First-principles data

[PW91] TiTaCo6 (P4/mmm, no. 123): mean density of states in a window of roughly ±0.2 eV centred on E_F = 1.054 states/eV per atom
[GGA-PBE] Nb2CN (Imm2, no. 44): heat of formation = -0.7 eV/atom
[GGA-PBEsol] Ag6SiMoO8 (R3, no. 146) (remark: doubtful: it includes the strain energy of another functional's geometry): heat of formation = -1.0 eV/atom
[PBE+D3(BJ)] K3Cl2Br (I4/mmm) (remark: without LO-TO splitting): highest Γ-point phonon frequency = 150 1/cm
[GGA-PBE] HfVTi2O8 (Cmm2, no. 35) (remark: doubtful: the average over energy may be far from the value at the Fermi level itself, and can even change the other way): mean density of states in a window of roughly ±0.4 eV centred on E_F = 0.267 states/eV per atom
[PET-OMat-S (machine-learned potential)] BaGa2ZrO6 (P4/mmm, no. 123) (remark: without LO-TO splitting): highest Γ-point phonon frequency = 758 1/cm
[GGA-PBE] KLaHf2O6 (Fm-3m, no. 225) (remark: doubtful): direction-averaged hole mass m_h (harmonic mean) = 1.411 m_e
[GGA-PBEsol] HgGa2S4 (I-4, no. 82), using the MnGa2S4 cell parameters: average nearest-neighbor distance = 2.322 Å, average nearest-neighbor distance at the 4-coordinate Hg site = 2.510 Å
[DFT-LDA] In2AlAs2Sb (Imm2, no. 44): length of lattice vector a = 4.273 Å, b lattice parameter = 4.299 Å, c-axis lattice parameter = 18.13 Å, calculated density = 5.269 g/cc, average nearest-neighbor distance = 2.579 Å, distance from arsenic to the closest atom in its first coordination shell = 2.499 Å
[PBE0] beta-Mn2V2O7 (C2/m): total magnetic moment per atom = 0.9 μB per atom
[DFT-LDA] SC16 GaAs (Pa-3), at 4 GPa (remark: doubtful): frequency of the lowest Γ-point optical mode (negative values denote imaginary frequencies) = 63.22 1/cm
[GGA-PBE] PdTeSe (C2/m, no. 12), -0.75% uniaxial deformation along [010]: longest Pd bond length in the first coordination shell = 2.704 Å, mean ε_trans = 0.268 %